First-principles data

Formula & Space group & System & Functional & Remark & Result \\
\hline
4H-SiC & P6_3mc & O–vacancy complex (O(C)–Vac(C)), C_h–C_k site pair, M(q = +1) = 1 μ_B, M(q = 0) = 0 μ_B & HISS & this method missed its lab check & transition level ε(+/0) measured from the VBM 2.03 eV; transition level ε(+/0) measured down from the CBM 1.65 eV \\
wurtzite AlN & P63mc & Hf on Al's site next to interstitial N, in its lowest form at each charge & HSE06 & not checked against measurements & transition level ε(+/0) measured from the VBM 1.83 eV; dε(+1/0)/dP, referenced to the VBM -3 meV/GPa; pressure coefficient of the (+1/0) transition level relative to the conduction band, as depth below the CBM 47 meV/GPa \\
diamond cubic Si & Fd-3m & Au–Na complex (Au(Si)–Na(i)), spin-polarized, total moment 0 μB at charge state 0 and 1 μB at charge state -1, not the lowest-energy structure but a metastable one at charge state 0 & HISS & the spin is unsure; this method missed its lab check & transition level ε(0/-) measured from the VBM 0.84 eV; transition level ε(0/-) measured down from the CBM 0.58 eV \\